Calculated properties

Compound; Symmetry; System; Theory; Result; observed
NaLa3SiS3; I4_132, #214; -; r2SCAN meta-GGA; "calculated density 4.31 g/cm³; energy above the convex hull of competing phases 43 meV per atom; atomization energy per atom 5.16 eV/atom"; -
Heusler Ru2TaAl; Fm-3m; -; r2SCAN meta-GGA; "calculated density 11.73 g/cm³; energy above the convex hull of competing phases -205 meV per atom; atomization energy per atom 6.87 eV/atom"; -
CuTe; P-3m1, #164; non-spin-polarized; optB86b-vdW; "calculated density 6.47 g/cm³; density of states at the Fermi energy 0.399 per eV per atom"; CuTe (orthorhombic, Pmmn): density 7.09 g/cm³ (298 K)
V4MoC4; P2_1/c, #14; -; r2SCAN meta-GGA; "calculated density 6.37 g/cm³; energy above the convex hull of competing phases 27 meV per atom; atomization energy per atom 6.62 eV/atom; density of states at the Fermi energy 0.50 per eV per atom"; -
BaMg30B42; P3, #143; -; r2SCAN meta-GGA; "calculated density 2.54 g/cm³; energy above the convex hull of competing phases 43 meV per atom; atomization energy per atom 4.43 eV/atom; density of states at the Fermi energy 0.24 per eV per atom"; -
RbAgCuTaS4; Ama2; -; r2SCAN meta-GGA; "calculated density 4.44 g/cm³; energy above the convex hull of competing phases -2 meV per atom; atomization energy per atom 4.38 eV/atom"; -
LiBeVO4; I-4, #82; -; r²SCAN+U; "calculated density 2.82 g/cm³; energy above the convex hull of competing phases 12 meV per atom"; -
Ca46Sc3Al17; P1; -; r2SCAN meta-GGA; "calculated density 1.92 g/cm³; energy above the convex hull of competing phases 43 meV per atom; atomization energy per atom 2.70 eV/atom; density of states at the Fermi energy 0.29 per eV per atom"; -
TlYTeSe; R-3m, #166; -; r²SCAN+rVV10; "calculated density 6.62 g/cm³; energy above the convex hull of competing phases 12 meV per atom; atomization energy per atom 4.38 eV/atom"; -
LiW8Si16N32; Cm, #8; -; r2SCAN meta-GGA; "calculated density 6.36 g/cm³; energy above the convex hull of competing phases 39 meV per atom; atomization energy per atom 6.22 eV/atom; density of states at the Fermi energy 0.09 per eV per atom"; -
Hg2(HF)(OH)2F2; P2_1, #4; -; r²SCAN+rVV10; "calculated density 7.08 g/cm³; energy above the convex hull of competing phases 30 meV per atom; atomization energy per atom 2.94 eV/atom"; -
MgIr2S4; Fd-3m, #227; -; r²SCAN+rVV10; "calculated density 6.88 g/cm³; energy above the convex hull of competing phases 61 meV per atom; atomization energy per atom 4.98 eV/atom"; -
InHf2N3; P-3m1; -; r2SCAN meta-GGA; "calculated density 10.07 g/cm³; energy above the convex hull of competing phases 144 meV per atom; atomization energy per atom 6.24 eV/atom"; -
KYGeS3; Pnma, #62; -; r²SCAN+rVV10; "calculated density 3.26 g/cm³; energy above the convex hull of competing phases 60 meV per atom; atomization energy per atom 4.63 eV/atom"; -
Y4Ge3; I-43d; -; r²SCAN+rVV10; "calculated density 5.56 g/cm³; energy above the convex hull of competing phases -31 meV per atom; atomization energy per atom 5.25 eV/atom; density of states at the Fermi energy 0.06 per eV per atom"; -
Al5GeP4; I-4m2, #119; -; DFT (PBEsol); "calculated density 2.61 g/cm³; energy above the convex hull of competing phases 58 meV per atom; density of states at the Fermi energy 0.08 per eV per atom"; -